Computed values

Formula, Symmetry, Theory, "⟨d_NN⟩ (Te site, 3-fold coordination) [Å]"
SbTeCl, "C2/m, #12", r2SCAN+D3(BJ), 2.916
WNbTe₄, "P2/m, #10", rVV10, 2.808